Calculated properties

[MACE-MPA-0 (machine-learned potential)] AlBGaN₃ (P3m1): bulk modulus B = 198 GPa